Simulation summary

| formula | symmetry | method | formation energy [eV per atom] |
|---|---|---|---|
| aluminum monoxycarbide (Al2CO) | I-42d | r²SCAN | -1.41 |
| BaRhPdAl5 | Imm2 | r²SCAN | -0.67 |
| TlIn2UCl8 | P2/m | r2SCAN+rVV10 | -1.51 |
| Ni2Ac2I | P-6m2 | r2SCAN+rVV10 | -0.74 |